Mn2Ni9In (P4/mmm)
functional: r²SCAN
imaginary part of the dielectric constant due to interband transitions at 3 eV: 14
imaginary part of the dielectric constant due to interband transitions at 5 eV: 7.3

CaPtGa (#62)
functional: r²SCAN
imaginary part of the dielectric constant due to interband transitions at 3 eV: 12
imaginary part of the dielectric constant due to interband transitions at 5 eV: 6.1

Sr6IrAu (#12)
functional: r²SCAN+rVV10
imaginary part of the dielectric constant due to interband transitions at 0.5 eV: 42
imaginary part of the dielectric constant due to interband transitions at 0.75 eV: 30
imaginary part of the dielectric constant due to interband transitions at 1 eV: 22
imaginary part of the dielectric constant due to interband transitions at 1.25 eV: 19
imaginary part of the dielectric constant due to interband transitions at 1.5 eV: 16
imaginary part of the dielectric constant due to interband transitions at 2 eV: 9.0

TiTaGe2As2 (#99)
functional: r²SCAN
imaginary part of the dielectric constant due to interband transitions at 0.5 eV: 26
imaginary part of the dielectric constant due to interband transitions at 0.75 eV: 19
imaginary part of the dielectric constant due to interband transitions at 1 eV: 17
imaginary part of the dielectric constant due to interband transitions at 1.25 eV: 16
imaginary part of the dielectric constant due to interband transitions at 1.5 eV: 14
imaginary part of the dielectric constant due to interband transitions at 2 eV: 17